diamond cubic Si (space group Fd3̄m), germanium–chromium defect pair (Ge_Si–Crᵢ), charge +1, spin 5/2, about C2v symmetry, nucleus: Ge with 4 Si at 2.39 to 2.47 Å and 1 Cr at 2.78 Å, part of the defect, 2.78 Å from the atom with the most spin
functional: PBEsol on HSE06 geometries
remark: the isotropic part lacks core polarization
⁷³Ge isotropic HF parameter a: 0.46 MHz
⁷³Ge axial hyperfine parameter b (defined by A∥ = a + 2b): -0.79 MHz

a-SiO₂ (4.1 OH/nm²), etch step (*O)2Si(OH)2 + HF(g) → (*O)SiF(OH)2 + *OH (HF breaking the Si-O back bond; once the site has reacted with 1 H2O), at the Si that starts bonded to O at 1.61, O at 1.63, O at 1.63 and O at 1.63 Å, whose 1.63 Å bond breaks, 1.45 nm² cell
functional: r2SCAN+rVV10
remark: one patch of a glass that a learned potential made; one site of one small amorphous model; the surface is metastable, as it has a lower form
slab valence band maximum (VBM) including surface states, relative to vacuum, before reaction: -8.05 eV
energy of the lowest unoccupied state of the initial slab, referenced to vacuum: -1.75 eV
μ_⊥(products adsorbed) − μ_⊥(initial surface) per cell, positive toward the vacuum: 0.08 e Å

acidic Si–C hydrolysis (cluster: Si(OSiH₃)(OH)₂-CH₃, model for: low-k SiCOH, etchant: aq. H₃O⁺), 3 further explicit waters, etchant at 1 mol/L, an alternative to the lowest path found, direct path with no adduct
functional: ωB97M-V/C-PCM//B3LYP-D4
remark: this method missed its lab check; probably too high, as the hydronium must stay beside the bond
overall free-energy barrier ΔG‡ (25 °C, largest climb from the reactants or any earlier minimum): 189.7 kJ/mol

zinc-blende SiGe (space group F-43m), interstitial Mg, an ordered alloy, in the lowest form on its migration path
functional: DFT (PBEsol)
remark: not checked against measurements
relaxation volume (charge state +2, electron reservoir at the VBM): 16.8 Å3
ΔV_rel (q = +2, E_F = E_C): 10.6 Å3

a Si vacancy near the interface of Si4O5N2 on Si(001), 1.8 Å into the Si from interface 2, at a site bonded to 4 Si
functional: HSE06 hybrid DFT
remark: one site in one model
net spin moment, q = 0: 0.00 μ_B
shortest distance between Si atoms on opposite sides of the vacancy, charge state 0: 3.11 Å

vacuum-separated ZrO₂ (110) slab containing 8 cation planes and constructed from the non-centrosymmetric orthorhombic structure (space group Pca2_1), polar axis c, at -1.5% biaxial strain, bare
functional: r2SCAN+rVV10
remark: not checked against measurements; the k-mesh can miss a band edge
ionisation potential averaged over the two faces: 5.67 eV
average electron affinity (EA) of the top and bottom surfaces: 1.78 eV
calculated energy band gap (counting any surface states): 3.9 eV

monoclinic HfO₂ of space group P21/c doped with La at a 6.25% cation-site fraction and F at a 3.12% anion-site fraction, stress-free, one quasi-random Hf30La2O62F2 cell
functional: r2SCAN meta-GGA
remark: not checked against measurements
energy difference from the polar Pca2_1 phase, E − E(Pca2_1): -41.6 meV per formula unit

reaction Al(CH3)3* → Al(CH3)2* + CH3* on Al/Ni-terminated NiAl(110) precovered with 1.8 (Cp) per nm², 1.64 nm² cell
functional: rev-vdW-DF2
transition-state Al–C bond length for the bond being broken: 3.13 Å
modulus of the imaginary harmonic frequency of the transition structure on a rigid slab: 81 cm⁻¹
net Bader charge of the adsorbate at the transition state: -0.02 e
ZPE difference between transition state and initial state: -0.02 eV

3-atom In cluster on the Al(111) surface, lowest form found, unreacted with the surface
functional: r2SCAN+rVV10
remark: this method missed its lab check
energy released per atom when isolated adatoms aggregate into the cluster (positive if exothermic): 0.17 eV
detachment energy of one atom to an isolated adatom: 0.31 eV
mean adsorption energy per atom relative to free atoms (positive = exothermic): 2.58 eV

fcc Cu(111) / Hf-terminated CuAl2-type Hf2Si(110) junction, listed from the bottom up, matched at 13:3 surface cells, strained by up to 0.9%, each crystal's close-packed rows turned from the last one's by 11°
functional: r2SCAN meta-GGA
remark: this method missed its lab check; an idealized interface; it has moments that may be an artifact
Cu/Hf₂Si work of adhesion, Cu lower and Hf₂Si upper: 3.11 J m-2

single F atom inserted into amorphous W₂N, mean over cells, without zero-point energy
functional: PBEsol on rescaled r2SCAN geometries
remark: not checked against measurements; a cell of the glass isn't fully settled; leaves out a cell with no converged saddle; for H in metallic glasses such barriers are mostly above the measured ones; a learned potential made the glass
per-atom permeation barrier relative to gaseous F₂: 0.08 eV

cleavage of hydrogen from surface-bound CHNH, with CNH and H both staying adsorbed, on RuAl(100) terminated by aluminum
functional: r2SCAN+rVV10//rev-vdW-DF2
remark: the same calculation in rev-vdW-DF2 missed its lab check
activation energy from the adsorbed reactant: 1.05 eV